DFT results

## tetragonal Al₂Ga₅Sb₇ [I4̄m2, tetragonal], -2.4% [001] uniaxial strain
DFT (r2SCAN) results
volume: 28.8 Å³ per atom